First-principles data

DFT (PBEsol) run on LiAgAl2S4 (space group I-4) finished: mean electron effective mass = 0.27 m_e
rVV10 run on SnZnSSe (space group P3m1), sheet, 1 layer finished: mean electron effective mass = 0.16 m_e
DFT (PBEsol) run on KLi2SbSe4 (space group I-42m) finished: mean electron effective mass = 0.48 m_e
HSE06+D3 run on Ca2In2S5 (space group P-3m1) finished: mean electron effective mass = 0.24 m_e